- BiP5 (space group P21/m): r²SCAN+rVV10 average volume per atom 21.7 Å^3/atom
- Sc2CO (space group No. 166): r²SCAN bulk elastic modulus 173 GPa
- Na6Ca3U2O12 (space group C2): r²SCAN+rVV10 E_f -2.80 eV atom⁻¹
- GdCrO3 (space group No. 62), (1 2 1)-oriented surface: band alignment (HSE06, as a correction to r²SCAN+U+rVV10) conduction-band discontinuity with respect to GaAs (HSE06 hybrid functional, lowest-energy surface) 1.65 eV, HSE06 valence band offset (hole barrier) from GaAs at the most stable surface 1.31 eV, minimum band offset relative to GaAs (HSE06) 1.31 eV
- Sr15Ge16RuO48 (space group No. 107): r²SCAN average volume per atom 11.0 Å^3/atom
- Magnéli phase Ti7O13: r²SCAN+U volumetric mass density 4.23 g/cc, E_hull (compound itself excluded from the hull) 3 meV per atom
- Rb2(N3)Br (space group P4/mbm): an optimally tuned hybrid with spin-orbit coupling calculated Eg 7.06 eV
- CdMnTeO6 (space group No. 149): r²SCAN+U volumetric mass density 6.05 g/cc, E_hull (compound itself excluded from the hull) -58 meV per atom
- rock-salt LaTe (space group Fm-3m): LDA G 25 GPa, modulus of elasticity in tension 67 GPa
- Bi2Sn2Se5 (space group No. 164), neutral Se-site vacancy (VSe): r²SCAN+rVV10 ΔM_tot per vacancy 0.00 μ_B
- Zr2Rh5Al (space group No. 55): r²SCAN bulk elastic modulus 211 GPa
- BaPd3Sn (space group No. 74), (0 1 1)-oriented surface: r²SCAN γ_surf 0.79 J m-2
- K3In2Te4 (space group No. 1): r²SCANh net magnetic moment μ 0.00 Bohr magnetons per atom
- LiNb7O12 (space group No. 14), (1 1 1)-oriented surface: r²SCAN (remark: perhaps lowered by a distortion) γ_surf 1.03 J m-2
- Ag2PbSe3 (space group Cc), (11-1) surface: r²SCAN+rVV10 (remark: perhaps lowered by a distortion) γ_surf 0.38 J m-2
- YScAl (space group No. 63), (0 2 1)-oriented surface: r²SCAN+rVV10 workfunction 2.95 eV